| Formula | Case | Theory | Remark | Result |
|---|---|---|---|---|
| Ru(CO)2* dissociation to Ru(CO)* + CO* on CO-precovered Ru(0001) (7.9 CO nm⁻²) | 1.02 nm² cell | harmonic transition-state theory on RPBE//rev-vdW-DF2 | an adsorbed state may be short-lived; the barrier may be too high, as the path starts above the reactants' lowest state | log10(k_f/s⁻¹) at 200 °C -1.3; log10(k_f/s⁻¹) at 300 °C 1.2; log10(k_f/s⁻¹) at 400 °C 2.9; log10(k_rev/s⁻¹) at 300 °C, per site at unit coverages 9.6 |
| reaction of adsorbed NH3 with adsorbed F to give adsorbed NH2 and adsorbed HF on Mo(110) pre-covered with 7.1 F atoms per nm² | 1.12 nm² cell | harmonic transition-state theory on rev-vdW-DF2 | this method missed its lab check on clean surfaces' barriers; the layer rearranges into a higher form than its reference, and a lower one may exist | log10 of the forward rate constant in site⁻¹ s⁻¹ at 200 °C and unit coverages 3.9; log10 of the forward rate constant in site⁻¹ s⁻¹ at 300 °C and unit coverages 5.5; log10 of the forward rate constant in site⁻¹ s⁻¹ at 400 °C and unit coverages 6.6 |
| C2H6* → 2 CH3* on Al/Sc-terminated Al3Sc(111) | - | harmonic transition-state theory on RPBE//rev-vdW-DF2 | the reactant is unbound in this method, so this means little | log10(k_f/s⁻¹) at 200 °C -13.7; log10(k_f/s⁻¹) at 300 °C -9.0; log10(k_f/s⁻¹) at 400 °C -5.6 |
| the reaction SiIOC(CH3)(CHC(CH3)(O))* → acac* + SiI* on Si-terminated CoSi2(111) | acac: acetylacetonate | harmonic transition-state theory on RPBE//rev-vdW-DF2 | - | log10(k_f/s⁻¹) at 200 °C 1.7; log10(k_f/s⁻¹) at 300 °C 3.8; log10(k_f/s⁻¹) at 400 °C 5.2; log10(k_rev/s⁻¹) at 300 °C, per site at unit coverages -1.1 |